DFT results

DFT-r2SCAN predicts that LaPd$_4$In$_2$Al (R$\bar{3}$m) (remark: metallic, and in good metals electrons carry most of the heat) has a bulk modulus divided by modulus of rigidity of 3.37, a compressional wave velocity of 4.03 km s⁻¹, a S-wave velocity V$_S$ of 1.86 km s⁻¹, an average sound velocity of 2.09 km s⁻¹, a Θ$_D$ of 232 K and a κ$_{ph}$,min of 0.60 W/(m·K).

DFT-r2SCAN gives Y$_6$Cu$_2$Al (Immm) (remark: metallic, and in good metals electrons carry most of the heat) a bulk modulus divided by modulus of rigidity of 2.07, a compressional wave velocity of 4.36 km s⁻¹, a S-wave velocity V$_S$ of 2.36 km s⁻¹, an average sound velocity of 2.64 km s⁻¹, a Θ$_D$ of 265 K and a κ$_{ph}$,min of 0.58 W/(m·K).